First-principles data

Compound & Space group & Case & Functional & Strain component in the direction normal to (110) [%] \\
\hline
V3Cr5 & P4/mmm & -1% biaxial strain in the (110) plane & DFT-r2SCAN & 1.038 \\
Ta6Mo & I4/mmm, tetragonal & biaxially strained by -1.5% in the (110) plane & DFT-r2SCAN & 1.674 \\
TiWMn & I4mm, tetragonal & biaxially strained by +2% in the (110) plane & DFT-r2SCAN & -1.741 \\
Fe6CoSi & P4/mmm, tetragonal & biaxially strained by +1% in the (110) plane & DFT-PBEsol & -1.221 \\
rutile MgF2 & P42/mnm & +2% biaxial strain in the (110) plane & DFT-r2SCAN & -0.732 \\
Mn2Al & I4/mmm, tetragonal & biaxially strained by -0.5% in the (110) plane & DFT-r2SCAN & 0.310 \\
Ta2RhAuCo2Cd2 & P-4m2, tetragonal & biaxially strained by +2% in the (110) plane & DFT-PBEsol & -1.676 \\
Pb2Cd2SnS5 & I4mm, tetragonal & biaxially strained by -1% in the (110) plane & DFT-HSE06 & 0.298 \\
TmMn2Ge2 & I4/mmm, tetragonal & biaxially strained by -3% in the (110) plane & DFT-PBEsol & 1.746 \\
Mo2FeB2 & P4/mbm, tetragonal & biaxially strained by +1.6% in the (110) plane & DFT-r2SCAN & -0.986 \\
Ta2Co & I4/mcm, tetragonal & biaxially strained by -1% in the (110) plane & DFT-r2SCAN & 1.121 \\
Ni4Pt4Cu & I4/mmm, tetragonal & biaxially strained by +3% in the (110) plane & DFT-PBEsol & -4.070 \\
WGe2 & I4/mmm & -1.2% biaxial strain in the (110) plane & DFT-r2SCAN & 0.412 \\
HfMn2As2 & I4/mmm, tetragonal & biaxially strained by +0.5% in the (110) plane & DFT-r2SCAN & -0.593 \\
NaClF & I4/mmm, tetragonal & biaxially strained by +0.8% in the (110) plane & DFT-HSE06 & -0.608 \\
MgLa3Ce3Sn & P-4m2 & +2% biaxial strain in the (110) plane & DFT-PBEsol & -1.061 \\
MgPd4Ag4 & I4/mmm, tetragonal & biaxially strained by +3% in the (110) plane & DFT-r2SCAN & -4.416 \\
MgZr2Pt9 & P4/mmm, tetragonal & biaxially strained by +1% in the (110) plane & DFT-r2SCAN & -0.798 \\
La2CuAu3Sn4 & P-4m2 & -0.8% biaxial strain in the (110) plane & DFT-r2SCAN & 0.858 \\
Ta3Ni4 & I4/mmm & -1.6% biaxial strain in the (110) plane & DFT-r2SCAN & 1.190 \\
CrFePt6 & P4/mmm, tetragonal & biaxially strained by +0.8% in the (110) plane & DFT-r2SCAN & -0.964 \\